DFT results

Formula & Symmetry & System & Functional & Result \\
\hline
Ga$_{12}$Ru$_{3}$Fe & Amm2, orthorhombic & - & DFT-HSE06 & longest Ru–neighbour distance in the first coordination sphere 2.876 Å \\
RuFe$_{2}$Nb$_{9}$ & C2/m, monoclinic & +1% (001) biaxial strain & DFT-r2SCAN & longest Ru–neighbour distance in the first coordination sphere 2.792 Å; out-of-plane strain normal to (001) -1.003 % \\
GaRuMg & Pmmm, orthorhombic & - & DFT-r2SCAN & longest Ru–neighbour distance in the first coordination sphere 2.950 Å \\
Ru$_{2}$V & Immm, orthorhombic & -1.6% (100) biaxial strain & DFT-r2SCAN & longest Ru–neighbour distance in the first coordination sphere 2.758 Å; out-of-plane strain normal to (100) 1.742 % \\
orthorhombic ruthenium diboride & - & -0.5% (010) biaxial strain & DFT-r2SCAN & longest Ru–neighbour distance in the first coordination sphere 2.262 Å; out-of-plane strain normal to (010) 0.305 % \\
CuRuY & Imma, orthorhombic & +1% (001) biaxial strain & DFT-r2SCAN & longest Ru–neighbour distance in the first coordination sphere 2.651 Å; out-of-plane strain normal to (001) -1.215 % \\
Ga$_{2}$Ru & Fddd, orthorhombic & -2% (100) biaxial strain & DFT-r2SCAN & longest Ru–neighbour distance in the first coordination sphere 2.757 Å; out-of-plane strain normal to (100) 1.392 % \\
Ni$_{6}$Ru$_{3}$WMo$_{2}$ & C2/m, monoclinic & -2.4% (001) biaxial strain & DFT-r2SCAN & longest Ru–neighbour distance in the first coordination sphere 2.626 Å; out-of-plane strain normal to (001) 1.669 % \\